Computed values

Within r2SCAN+rVV10, CrSiTeO7 in P2_1/c (remark: the magnetic order is undecided) is found to have a magnetization M of 0.20 μB per atom.
Within r2SCAN+rVV10, Na2MgSc2Te5 in C2/m is found to have a magnetization M of 0.00 μB per atom.
Ge5Te3 in C2/m was studied in r2SCAN+rVV10, where its magnetization M equals 0.00 μB per atom.
Ga2Ge3Bi5 in P1 was studied in r2SCAN+rVV10, where its magnetization M equals 0.00 μB per atom.
Within r2SCAN+rVV10, Bi2NiS5 in P-1 is found to have a magnetization M of 0.05 μB per atom.
Mn2CuGa in Fm-3m was studied in DFT (r2SCAN), where its magnetization M equals 0.00 μB per atom.
YAg in Cmcm was studied in DFT (r2SCAN), where its magnetization M equals 0.00 μB per atom.
Within r2SCAN+rVV10, CoC (cobalt monocarbide) in P6_3/mmc is found to have a magnetization M of 0.54 μB per atom.
Na2WS4 in Fd-3m was studied in hybrid DFT (HSE06), where its magnetization M equals 0.00 μB per atom.
Within r2SCAN+U, WO2 in C2/c is found to have a magnetization M of 0.67 μB per atom.
WCuSi2 in P21/m was studied in DFT (r2SCAN), where its magnetization M equals 0.00 μB per atom.
Within DFT (r2SCAN), Zn3O in C2 is found to have a magnetization M of 0.00 μB per atom.
V2MoO7 in Fmmm was studied in r2SCAN+U+rVV10, where its magnetization M equals 0.00 μB per atom.
Ca3NbO5 in P21/c was studied in DFT (r2SCAN), where its magnetization M equals 0.00 μB per atom.
TiTeF8 in Pbca was studied in r2SCAN+rVV10, where its magnetization M equals 0.00 μB per atom.
Within DFT (r2SCAN), CaMg7Si4 in P-43m is found to have a magnetization M of 0.00 μB per atom.
Hf4PtSi5 in Cm was studied in DFT (r2SCAN), where its magnetization M equals 0.00 μB per atom.
BaZn4O5 in Cmc21 was studied in DFT (r2SCAN), where its magnetization M equals 0.00 μB per atom.
Within hybrid DFT (HSE06), Y5AsP3 in Cm is found to have a magnetization M of 0.00 μB per atom.
Within hybrid DFT (HSE06), Na2Mg6(CO3)7 in P-3c1 is found to have a magnetization M of 0.00 μB per atom.
Within hybrid DFT (HSE06), MgRu2O6 in P4_2/mnm is found to have a magnetization M of 0.00 μB per atom.
Within r2SCAN+U+rVV10, MoOBr2 in C2/m is found to have a magnetization M of 0.00 μB per atom.
Within DFT (r2SCAN), LaAlZrO5 in P4/nmm is found to have a magnetization M of 0.00 μB per atom.
Within r2SCAN+U, CuMgV2O6 in Pna2_1 (remark: the magnetic order is undecided) is found to have a magnetization M of 0.10 μB per atom.